- low-cristobalite SiO2(101) carrying 4.9 single (Q³) SiOH groups per 100 Å², reaction O-SiH2(NMe2)* + NH3 → O-SiH2(NH2)* + HNMe2 (co-reactant's ligand exchange; following O-H* + SiH2(NMe2)2 → O-SiH2(NMe2)* + HNMe2; the grafted Si is bonded to one O of the surface), computational cell spanning 1.63 nm^2: transition-state theory on RPBE//r²SCAN+rVV10 (remark: r2SCAN+rVV10 missed its lab check on barriers; a higher saddle may lie on the way) log_10 k(300 °C) for barrier crossing by the adsorbed reactant (k in s⁻¹) 1.5, log_10 k(400 °C) for barrier crossing by the adsorbed reactant (k in s⁻¹) 2.8